First-principles data

## bare W(110), Mo(CO)6 adsorbed on a full inhibitor layer of (dimethylamino)dimethyl(octyl)silane (bound by SiMe2(nOct)(NMe2) → SiC11H26N* + CH3*; 1.3 per nm²), 1.48 nm² cell, gas at 10 Pa
transition-state theory on r2SCAN+rVV10 results
remark: not checked against measurements; it binds more strongly between the inhibitors; with estimated vibrations
base-10 logarithm of the equilibrium fractional coverage of the intact adsorbate at 250 °C, without reactions: -6.9